First-principles data

| Formula | System | Functional | Remark | q_Bader(attacked C) [e] | Bader charge of the double bond's other C [e] | Atoms-in-molecules (AIM) net charge of the molecule's nitrogen [e] | Bader charge on the transferred H atom [e] |
|---|---|---|---|---|---|---|---|
| a-C:H with a hydrogen content of 36 at.% (simulation cell C96H54) | reaction C=C + NH3 → C(NH2)-CH of one molecule with one C=C bond, at one 1.32 Å bond picked as typical, with the attacked C bonded to 3 C, and the double bond's other C to 3 C at angles of 116° and 126° to the bond, in the product | r²SCAN+rVV10 | the glass is a bond-switching model | 0.36 | 0.02 | -1.09 | 0.01 |